First-principles data

Fe on Al's site in alpha-Al2O3 in R-3c (charge +1, spin 1, about C1 symmetry, nucleus: Al with 6 O at 1.84 to 1.99 Å, 2.81 Å from the atom with the most spin) was studied in hybrid DFT (HSE06) (remark: the isotropic part lacks core polarization), where its isotropic ²⁷Al HFCC equals 5.77 MHz and its axial part b of the aluminum-27 hyperfine interaction (A∥ = A_iso + 2b) equals 1.16 MHz.